DFT results

(100) RbNb₃O₉ surface in #12 / DFT (r2SCAN) / VBM depth below vacuum (semi-local functional) 4.72 eV / semi-local DFT electron affinity (EA) 2.18 eV
(001) lithium dimolybdate surface in #2 / r2SCAN+rVV10 / VBM depth below vacuum (semi-local functional) 8.29 eV / semi-local DFT electron affinity (EA) 5.27 eV
(001) AlLi₂Cs₃As₂Te surface in #67 / r2SCAN+rVV10 / VBM depth below vacuum (semi-local functional) 1.69 eV / semi-local DFT electron affinity (EA) -0.09 eV
(101) Y₂CaBaF₁₀ surface in #139 / r2SCAN+rVV10 / VBM depth below vacuum (semi-local functional) 8.45 eV / semi-local DFT electron affinity (EA) 1.15 eV
LaSc(BO3)2 in P-1, (112) surface, against: SiC / DFT (r2SCAN) (remark: about 1.1 eV more on a face of like energy) / VBM depth below vacuum (semi-local functional) 6.96 eV / semi-local DFT electron affinity (EA) 1.73 eV
Si5O(AsO4)6 in R-3, (10-14) surface, against: CdTe / r2SCAN+rVV10 / VBM depth below vacuum (semi-local functional) 10.00 eV / semi-local DFT electron affinity (EA) 5.44 eV
(001) Cd₆OHS₅Cl surface in #11 / r2SCAN+rVV10 / VBM depth below vacuum (semi-local functional) 7.17 eV / semi-local DFT electron affinity (EA) 5.50 eV
(010) M'-yttrium tantalate surface, against: SiC / DFT (r2SCAN) / VBM depth below vacuum (semi-local functional) 7.90 eV / semi-local DFT electron affinity (EA) 3.32 eV
(11-20) 2H-NbLiS₂ surface, against: TiO2 / r2SCAN+rVV10 / VBM depth below vacuum (semi-local functional) 4.05 eV / semi-local DFT electron affinity (EA) 3.24 eV
(010) columbite-type nickel metavanadate surface in #60 / r2SCAN+U+rVV10 / VBM depth below vacuum (semi-local functional) 8.15 eV / semi-local DFT electron affinity (EA) 6.05 eV
(100) Li₂SiTeSe₂ surface in #36, atoms: as cut, against: water / r2SCAN+rVV10 / VBM depth below vacuum (semi-local functional) 4.88 eV / semi-local DFT electron affinity (EA) 2.53 eV
PbBi6O4(PO4)4 in P-1, (001) surface, against: InP / DFT (r2SCAN) (remark: about 0.9 eV less on a face of like energy) / VBM depth below vacuum (semi-local functional) 6.75 eV / semi-local DFT electron affinity (EA) 2.76 eV
(011) copper sulfate surface in #62 / r2SCAN+rVV10 / VBM depth below vacuum (semi-local functional) 7.57 eV / semi-local DFT electron affinity (EA) 6.45 eV
(011) Na₃LiS₂O₈ surface in #2 / r2SCAN+rVV10 / VBM depth below vacuum (semi-local functional) 5.37 eV / semi-local DFT electron affinity (EA) -0.83 eV
(100) TiBiNaO₄ surface in #14, against: CdTe / r2SCAN+rVV10 / VBM depth below vacuum (semi-local functional) 5.25 eV / semi-local DFT electron affinity (EA) 2.17 eV
W6Mo3Se26S16 in P3, (0001) surface / r2SCAN+rVV10 / VBM depth below vacuum (semi-local functional) 5.44 eV / semi-local DFT electron affinity (EA) 4.07 eV